Ag1 Bi2 Cs3 K2 (R-3m) by r²SCAN -> E<sub>g</sub> (r2SCAN, no SOC) 1.07 eV
AlBr3 (P21/c) by r²SCAN -> E<sub>g</sub> (r2SCAN, no SOC) 4.65 eV
Ba1 O5 Zr2 (C2/m) by r²SCAN -> E<sub>g</sub> (r2SCAN, no SOC) 3.68 eV
Au2CdAt4 (I-42m) by r²SCAN -> E<sub>g</sub> (r2SCAN, no SOC) 0.39 eV
C15H22O3 (P1) by r²SCAN -> E<sub>g</sub> (r2SCAN, no SOC) 4.09 eV
zinc triflate (ZnC<sub>2</sub>S<sub>2</sub>O<sub>6</sub>F<sub>6</sub>) (R-3) by r²SCAN -> E<sub>g</sub> (r2SCAN, no SOC) 6.73 eV
Li2HfZrRh2Ge2 (P-4m2) by r²SCAN -> E<sub>g</sub> (r2SCAN, no SOC) 1.69 eV
C<sub>11</sub>H<sub>12</sub>Cl<sub>2</sub>N<sub>2</sub>OS (P-1) by r²SCAN -> E<sub>g</sub> (r2SCAN, no SOC) 3.26 eV